Computed values

DFT-r2SCAN run on SnEuF7 (space group P21, no. 4) finished: 1D u_rms(Eu) at 0 K = 0.032 Å, 1D u_rms(Sn) at 0 K = 0.033 Å, 1D u_rms(F) at 0 K = 0.070 Å
DFT-r2SCAN run on Ca2Li2Si5O13 (space group P-1, no. 2) (remark: without LO-TO splitting) finished: highest Γ-point phonon frequency = 1196 1/cm
DFT-r2SCAN run on BiPdSbO6 (space group P312) finished: cv at 298 K = 0.319 kJ/(kg K)
r²SCAN and r²SCAN+rVV10 run on WO2Cl2 (space group Pmc21, no. 26) (remark: signs depend on the cell's orientation) finished: Pockels tensor component r33 (electronic part) = 3.87 pm/V, Pockels tensor component r13 (electronic part) = 0.56 pm/V, Pockels tensor component r51 (electronic part) = 0.47 pm/V, Pockels tensor component r42 (electronic part) = 0.22 pm/V, Pockels tensor component r23 (electronic part) = 0.23 pm/V